Simulation summary

DFT (LDA) predicts that CsK3RbF5 (Cm) (remark: doubtful: it includes the strain energy of another functional's geometry) has a formation energy of -2.87 eV/atom.
DFT-PBEsol gives Ti3C2Si (P6_3/mmc) a formation energy of -0.93 eV/atom.
DFT-PBEsol predicts that TaZrO4F (P222_1) has a formation energy of -3.20 eV/atom.
PET-OMat-S (machine-learned potential) gives MnTiTa (Imma) a formation energy of -0.21 eV/atom.
MS2 predicts that MoGe (Pm-3m) has a formation energy of 0.04 eV/atom.
DFT (LDA) predicts that IrAgRb2Cl6 (P-3m1) (remark: doubtful: it includes the strain energy of another functional's geometry) has a formation energy of -1.24 eV/atom.
MACE-MPA-0 (machine-learned potential) gives Ti2Ba3O7 (I4/mmm) a formation energy of -3.15 eV/atom.
OFR2 gives double perovskite Ba2ScTaO6 (Fm-3m) a formation energy of -3.34 eV/atom.
DFT-PBEsol gives orthorhombic CZSiS a formation energy of -0.60 eV/atom.
MS0 gives CdPb4S3Se2 (I4mm) a formation energy of -0.48 eV/atom.
DFT (r2SCAN) gives Ga2In2N3Sb (R3m) a formation energy of 0.03 eV/atom.
r²SCAN-L gives Ga2NiV (P4/mmm) a formation energy of -0.28 eV/atom.
optPBE-vdW predicts that In4ZnMgO8 (F-43m) (remark: doubtful: it includes the strain energy of another functional's geometry) has a formation energy of -1.87 eV/atom.
TM predicts that InSrN (P4/nmm) has a formation energy of -0.51 eV/atom.
DFT (r2SCAN) predicts that L12 Pd3V (remark: not the ground state) has a formation energy of -0.27 eV/atom.
MACE-MPA-0 (machine-learned potential) predicts that FeCrTa2 (Fm-3m) has a formation energy of -0.13 eV/atom.